{"formula": "orthorhombic ordered TaAs0.5P0.5", "sg": "Imm2, #44", "case": "+0.8% biaxial strain parallel to (100)", "xc": "PBEsol", "volume [Å³/atom]": 16.4}
{"formula": "AlNbCSi", "sg": "R3m", "xc": "optB88-vdW", "volume [Å³/atom]": 13.6}